Computed values

Within RPBE, a (100)-oriented surface of Ir2In2B (space group Immm) is found to have an adsorption energy of H by RPBE of 0.02 eV, an adsorption energy of S by RPBE of -0.81 eV and an adsorption energy of H less that of S by RPBE of 0.83 eV.
rhombohedral CsGeCl3 (gap: HSE06, wavelength: 589, thickness: 500) was studied in r2SCAN+rVV10 with independent particles and HSE06's gap, where absorption reaches 1 per μm, where its photon energy at which absorption reaches 1 per μm equals 2.45 eV.
HfO2: monoclinic HfO2 with 4 O added, structure 57fcce was studied in PBEsol, where its energy from the start equals -0.11 eV.
Within r²SCAN, Al3BO6 (space group Pnma) is found to have a hole self-trapping energy of 0.87 eV and a depth of the self-trapped hole's level of 2.26 eV.